DFT results

Formula	Space group	System	Method	E_strain [meV per atom]	Shear stress [GPa]
tetragonal Zn7S5Se2	I-4m2	sheared by +3.38% between the [001] and [100] axes	Stillinger-Weber (force field)	2.438	1.147